DFT results

At the r²SCAN+rVV10 level, a 2D SnSiSSe sheet with the SnS prototype structure, Si and Se on the upper face and Sn and S on the lower face (in a form with the cell's two metals shifted opposite ways, on the polar form's lattice) (remark: not checked against measurements; the gap closes away from the polar form, so it's sensitive to the k-mesh) shows a ΔE vs. the polar structure of 234.24 meV per 4-atom cell.
According to DFT (LDA), monolayer GeTe in the SnS structure (in a form with no polar shift, on its own relaxed lattice) (remark: not checked against measurements; the gap closes, so it's sensitive to the k-mesh) has a ΔE vs. the polar structure of 8.57 meV per 4-atom cell.
At the r²SCAN+rVV10 level, an SnS-type monolayer of PbSnSSe (Sn and Se above, Pb and S below) (lowest form kept from a search in a 2×2 cell, on the polar form's lattice, space group Pm) (remark: not checked against measurements; only roughly relaxed, and may have returned to the polar or another known form) shows a ΔE vs. the polar structure of 0.00 meV per 4-atom cell, a magnitude of the potential step across it of 0.79 V and a thickness measured from the bottom atomic plane to the top atomic plane of 2.85 Å.